Simulation summary

r2SCAN predicts that Ir migration by the vacancy mechanism in TaSi2 (space group P6222) (on Si's site, paired with a vacancy of Si) (remark: not checked against measurements; activation energies built on it missed their lab check) has an Em along [001] of 1.15 eV, an upper bound on the barrier to 3D long-range migration, Em of 1.34 eV and a peak energy of the highest impurity–vacancy exchange step, measured from the most strongly bound impurity–vacancy pair of 1.07 eV.

RPBE on rescaled r2SCAN geometries gives a substrate-free layer, 0.44 nm thick, parallel to the (10-10) plane of Al3Pd2 (space group P-3m1, no. 164) (4-atomic-layer slab, Al termination on both surfaces, 300 K, current ∥ [1-210]) (remark: not checked against measurements) a ballistic electrical conductance per unit transverse length of 3.27 G₀/nm, a Sharvin conductance per unit cross section GSh/A of 0.569 ×10¹⁵ S/m², a ballistic conductance per unit area relative to bulk of 1.04 and a σ/σ_bulk (same constant τ) of 0.747.

PBEsol on HSE06 geometries predicts that Zn on Ge's site in rutile GeO2 (space group P42/mnm) (charge 0, spin 1, about Cs symmetry, nucleus: O with 2 Ge at 1.81 to 1.83 Å and 1 Zn at 1.95 Å, 4.04 Å from the atom with the most spin) (remark: another electronic state than HSE06's) has an isotropic hyperfine interaction with the oxygen-17 nucleus of -8.88 MHz, an axial component of the ¹⁷O hyperfine tensor, (A∥ − A_iso)/2 of -7.20 MHz, a ¹⁷O quadrupole coupling constant of 7.23 MHz and a site spin magnetisation (Voronoi-cell integration) of 0.112 electrons.

PBEsol ΔSCF on HSE06 geometries gives an O atom (bonded to 3 Al at 1.82 to 1.97 Å; 3.2 Å from the defect's centre; 2.3 Å into the amorphous Al2O3 from the interface) at an O vacancy with added Cl (charge +1; 2.1 Å into the amorphous Al2O3 from the interface) in a stack of amorphous-Al2O3/bixbyite-In2O3(001) stack (remark: atoms' shifts narrowly missed their lab check; one small model of the interface; includes a wider rearrangement of the stack) an O 1s core-level shift relative to the same atom in the defect-free structure of 0.46 eV, an initial-state contribution to the O 1s core-level shift relative to the same atom without the defect of 0.47 eV and a final-state contribution to the O 1s core-level shift relative to the same atom without the defect of -0.01 eV.